When Al(N(CH3)2)I2 adsorbed on Al-terminated θ-CuAl2(001) is calculated with detailed balance with unit sticking on optB88-vdW//rev-vdW-DF2 (remark: the same calculation in rev-vdW-DF2 missed its lab check on binding energies), the log10 of the rate constant for desorption in s⁻¹ at 200 °C is -7.1, the log10 of the rate constant for desorption in s⁻¹ at 300 °C is -2.7 and the log10 of the rate constant for desorption in s⁻¹ at 400 °C is 0.4.

When Si-terminated hexagonal MoSi₂(101̄1) with adsorbed (CH₃)₃CNH₂ is calculated with detailed balance with unit sticking on optB88-vdW//rev-vdW-DF2 (remark: the same calculation in rev-vdW-DF2 missed its lab check on binding energies), the log10 of the rate constant for desorption in s⁻¹ at 200 °C is 5.0, the log10 of the rate constant for desorption in s⁻¹ at 300 °C is 7.2 and the log10 of the rate constant for desorption in s⁻¹ at 400 °C is 8.6.

We ran detailed balance with unit sticking on optB88-vdW//rev-vdW-DF2 on TiCpCl3 adsorbed on Si-terminated TiSi(210) (axes b < c < a) (remark: the same calculation in rev-vdW-DF2 missed its lab check on binding energies) and found that its log10 of the rate constant for desorption in s⁻¹ at 200 °C is -4.0, its log10 of the rate constant for desorption in s⁻¹ at 300 °C is -0.1 and its log10 of the rate constant for desorption in s⁻¹ at 400 °C is 2.5.

We ran detailed balance with unit sticking on rev-vdW-DF2 on HMe-amd adsorbed on Si-terminated NiSi2(111) (HMe-amd: N,N'-dimethylacetamidine) (remark: this method missed its lab check on binding energies) and found that its log10 of the rate constant for desorption in s⁻¹ at 200 °C is 3.6, its log10 of the rate constant for desorption in s⁻¹ at 300 °C is 6.1 and its log10 of the rate constant for desorption in s⁻¹ at 400 °C is 7.8.

We ran detailed balance with unit sticking on RPBE//rev-vdW-DF2 on surface-bound NbCl₃ on silicon-terminated NbSi₂(101̄2) (remark: the same calculation in rev-vdW-DF2 missed its lab check on binding energies; the surface itself rearranges) and found that its log10 of the rate constant for desorption in s⁻¹ at 200 °C is -11.0, its log10 of the rate constant for desorption in s⁻¹ at 300 °C is -5.8 and its log10 of the rate constant for desorption in s⁻¹ at 400 °C is -2.1.

We ran detailed balance with unit sticking on rev-vdW-DF2 on IrCp(CO)2 adsorbed on Al/Ir-terminated IrAl(110) (remark: this method missed its lab check on binding energies) and found that its log10 of the rate constant for desorption in s⁻¹ at 200 °C is -11.2, its log10 of the rate constant for desorption in s⁻¹ at 300 °C is -6.0 and its log10 of the rate constant for desorption in s⁻¹ at 400 °C is -2.4.

When SiBrCl3 adsorbed on Si-terminated ZrSi2(021) (axes c < a < b) is calculated with detailed balance with unit sticking on rev-vdW-DF2 (remark: this method missed its lab check on binding energies), the log10 of the rate constant for desorption in s⁻¹ at 200 °C is 12.9, the log10 of the rate constant for desorption in s⁻¹ at 300 °C is 13.4 and the log10 of the rate constant for desorption in s⁻¹ at 400 °C is 13.8.

When CO on the (111) surface of rhodium is calculated with detailed balance with unit sticking on rev-vdW-DF2 (remark: this method missed its lab check on binding energies), the log10 of the rate constant for desorption in s⁻¹ at 200 °C is -5.7, the log10 of the rate constant for desorption in s⁻¹ at 300 °C is -1.9 and the log10 of the rate constant for desorption in s⁻¹ at 400 °C is 0.7.

When cyclo[CH2CH2CH2CHCH] adsorbed on N-terminated ε-TaN(10-11) is calculated with detailed balance with unit sticking on r2SCAN+rVV10//rev-vdW-DF2 (remark: the same calculation in rev-vdW-DF2 missed its lab check on binding energies), the log10 of the rate constant for desorption in s⁻¹ at 200 °C is -6.4, the log10 of the rate constant for desorption in s⁻¹ at 300 °C is -2.1 and the log10 of the rate constant for desorption in s⁻¹ at 400 °C is 0.9.

We ran detailed balance with unit sticking on r2SCAN+rVV10//rev-vdW-DF2 on surface-bound CH₃CH(CH₃)CH(CH₃)CH₃ on aluminum-terminated RuAl(100) (remark: the same calculation in rev-vdW-DF2 missed its lab check on binding energies) and found that its log10 of the rate constant for desorption in s⁻¹ at 200 °C is 10.7, its log10 of the rate constant for desorption in s⁻¹ at 300 °C is 11.5 and its log10 of the rate constant for desorption in s⁻¹ at 400 °C is 12.1.

We ran detailed balance with unit sticking on r2SCAN+rVV10//rev-vdW-DF2 on cyclo[CH₂CH₂CH₂CH₂CH₂CH₂]* on Al-terminated Al₃Ti(110) (remark: the same calculation in rev-vdW-DF2 missed its lab check on binding energies) and found that its log10 of the rate constant for desorption in s⁻¹ at 200 °C is 11.5, its log10 of the rate constant for desorption in s⁻¹ at 300 °C is 12.1 and its log10 of the rate constant for desorption in s⁻¹ at 400 °C is 12.4.

We ran detailed balance with unit sticking on r2SCAN+rVV10//rev-vdW-DF2 on CH₄ on the (110) surface of molybdenum (remark: the same calculation in rev-vdW-DF2 missed its lab check on binding energies) and found that its log10 of the rate constant for desorption in s⁻¹ at 200 °C is 10.8, its log10 of the rate constant for desorption in s⁻¹ at 300 °C is 10.9 and its log10 of the rate constant for desorption in s⁻¹ at 400 °C is 10.9.